Simulation summary

- HfZrTiN3 (P3m1), neutral B interstitial, 24-atom cell: DFT-r2SCAN largest host-atom relaxation distance 0.598 Å
- CrBr3 (R-3), sheet, 2 layers: TPSS electron affinity 4.68 eV
- germanium(IV) nitride (I-43d), Hf dopant on a Ge site, 1 of 12 replaced: PBE0 calculated widest DOS gap near the Fermi level EF 3.855 eV, calculated gap between the highest occupied and lowest unoccupied levels 3.855 eV
- AlIn4P3As2 (R3m), C dopant on a P site (next to 3 Al and 1 In), 16.7% C-doped: DFT-PBEsol (remark: doubtful) net spin magnetization integrated over the cell 0.282 μ_B, largest local magnetic moment (spin contribution) 0.157 μ_B
- ZrCdY2O6 (P21/c), (001) face, 8.6 Å thick: DFT-PBE calculated bandgap energy 2.18 eV
- ordered CdTe0.75Se0.25 (Pm-3m): DFT-PBEsol ρ 7.294 g/cm³, average nearest-neighbour interatomic distance 2.960 Å, unit-cell parameter a 5.920 Å, average nearest-neighbor distance around Te (CN = 6) 2.960 Å, average nearest-neighbor distance around Se (CN = 6) 2.960 Å
- KSbSe2 (P2/c), (001) surface, 6.3 Å film: DFT-PBE surface energy σ 0.11 J/m2
- NbTa2N3 (P-6), neutral missing Nb atom, pure-element reservoirs, 36-atom supercell: DFT-PBE defect formation enthalpy ΔHf 3.75 eV
- ordered PdGe0.5Si0.5 (Pmc21), (010) face, 18.8 Å thick: DFT (LDA) DOS within ~0.2 eV of EF 0.386 states/eV per atom
- Nb2CN (R-3m), (10-10) face, 5.4 Å thick: DFT-PBE (remark: doubtful: it includes the strain energy of another functional's geometry) surface energy σ 2.63 J/m2
- hexagonal lanthanum oxysulfide (P-3m1), (10-11) face, 12.4 Å thick: DFT (LDA) calculated bandgap energy 2.70 eV
- CsCl-type GaIr (Pm-3m), (110) face, 6.5 Å thick: DFT-PBE average nearest-neighbour interatomic distance 2.602 Å, z_max − z_min of the slab's atomic positions 4.615 Å, closest atom–atom distance 2.544 Å